{"formula": "LaVO₄", "sg": "I4₁/a, #88", "case": "at 1.5 GPa", "xc": "r²SCAN", "enthalpy with the I41/amd phase taken as zero [meV atom⁻¹]": 1.940}